Simulation summary

A neutral vacancy on the Te sublattice (site 4 of 9) in triclinic Bi₃SbSc₂Te₉ in P1, #1 (supercell of 30 atoms) was studied in HSE06+D3(BJ), where its calculated widest gap near the Fermi level equals 0.728 eV and its calculated gap between filled and empty levels equals 0.728 eV.

Sb substituting for Pt in Pt2Si in I4/mmm (1 in 16) was studied in PBEsol, where its density of states within about 0.4 eV of the Fermi level equals 0.373 states/eV per atom.

A neutral vacancy on the Ir sublattice in trigonal Ge₂Ir₃Sc₃Si in P31m, #157 (27-atom supercell, referenced to the pure elements) was studied in optB88-vdW (remark: doubtful: it includes the strain energy of another functional's geometry), where its defect formation energy equals 2.36 eV.

tetragonal CsNaPo(100) in P4/nmm, #129 (5.4 Å thick) was studied in PET-MAD-S 1.6 (machine-learned potential), where its surface energy equals 0.25 J/m2.

The (11-20) surface of SrPb2Te3 in P-3m1 (11.5 Å film) was studied in LAK, where its electron affinity equals 3.36 eV.

Within HSE06, rhombohedral Ga₂InLa₄(101̄1) in R3̄m, #166 (13.4 Å thick) (remark: doubtful: it includes the strain energy of another functional's geometry) is found to have a surface energy of 0.84 J/m2.

Within r2SCAN+D3(BJ), the (11-20) surface of In4PAs3 in R-3m (9.9 Å film) is found to have a calculated band gap of 0.00 eV.

Within PBEsol, a neutral Cr vacancy in VCrPd6 in P4/mmm (32-atom cell, from the pure elements) is found to have a defect formation energy of 1.08 eV.

Within HSE06, monoclinic CGe₉(010) in Cm, #8 (7.7 Å thick) is found to have an electron affinity of 4.43 eV.

Within OFR2, orthorhombic Ga₅N₃Se₃ in Pmm2, #25 is found to have a reflectance at 589 nm of 27.25 %, a refractive index at 589 nm of 3.125, an extinction coefficient at 589 nm of 0.408, a refractive index at 193 nm of 2.111 and an extinction coefficient at 193 nm of 2.054.

Within PBEsol, Nb substituting for Li in ferroelectric LiTaO3 in R3c (1 in 8) is found to have a substitution energy of 3.24 eV.

Within PBEsol, tetragonal FSeY(101) in P4/nmm, #129 (10.1 Å thick) is found to have an ionization energy of 4.58 eV.

Within r2SCAN+SOC, monoclinic ordered Hg₀.₂₅Zn₀.₇₅Se₀.₆₈₇₅S₀.₀₆₂₅Te₀.₂₅ in Cm, #8 is found to have a calculated widest gap near the Fermi level of 0.452 eV and a calculated gap between filled and empty levels of 0.452 eV.

Ta on the Sr site in cubic AlNbO₆Sr₂ in Fm3̄m, #225 (substitution level 1/8) was studied in PBEsol, where its net spin moment of the cell equals 1 μB and its largest spin moment on one atom equals 0.329 μB.

A neutral vacancy on the Ge sublattice in rhombohedral Ga₃GePd₄ in R3, #146 (supercell of 32 atoms) was studied in r2SCAN, where its density of states within about 0.4 eV of the Fermi level equals 0.287 states/eV per atom.

Within PET-OMat-S (machine-learned potential), LaLu3Co2Sn5 in Cm is found to have a transverse speed of sound in a polycrystal of 2.097 km/s and an elastic Debye temperature of 242.7 K.